First-principles data

dehydrated amorphous SiO2 surface exposing strained silicon atoms and bearing 1.4 free OH groups per square nanometer, N atom (bonded to 2 C and Si) of intact adsorbed SiMe2(NMe2)2, adsorption density 0.69 nm⁻² by PBEsol ΔSCF on r2SCAN+rVV10 geometries (remark: not checked against measurements; one small patch, and a learned potential made the glass; the surface is metastable, as it has a lower form) -> core-level N 1s binding-energy shift (relative to N bonded to 2 C and Si in gaseous SiMe2(NMe2)2) 1.31 eV
β-Si3N4, point defect Ga_Si, charge -1, atom: N with 2 Si at 1.68 Å and 1 Ga at 1.88 Å, 1.9 Å from the defect by PBEsol ΔSCF on r2SCAN geometries (remark: such values missed their lab check) -> core-level N 1s binding-energy shift (relative to the same site in the perfect crystal) -1.24 eV, core-level N 1s binding-energy shift (relative to the mean over N's sites in the perfect crystal) -1.15 eV
Ru(0001) (clean surface), N atom (bonded to 3 C, and to Ru of the surface) of intact adsorbed NEt3, adsorption density 0.99 nm⁻² by PBEsol ΔSCF on r2SCAN+rVV10 geometries (remark: not checked against measurements) -> core-level N 1s binding-energy shift (relative to N bonded to 3 C in gaseous NEt3, after adding the adsorbate-free surface's work function) 0.80 eV
2H-AlN, point defect C_i, charge -2, atom: N with 1 C at 1.54 Å and 3 Al at 1.76 to 1.90 Å, 1.5 Å from the defect by PBEsol ΔSCF on r2SCAN geometries (remark: such values missed their lab check) -> core-level N 1s binding-energy shift (relative to the perfect crystal) -2.05 eV